Computed values

[HISS] near-interface As vacancy at Al2O3 on cation-terminated In0.5Ga0.5As(001), In0.5Ga0.5As side of interface 1 (upper cation-terminated (001) face, against Al2O3), 2.0 Å deep, coordinated by 2 Ga + 2 In (remark: one site in one model; a metastable level in HSE06; includes a wider rearrangement of the stack; the same calculation in HSE06 missed its lab check): thermodynamic charge-state transition energy (0/-1) from the valence band top of In0.5Ga0.5As = 0.74 eV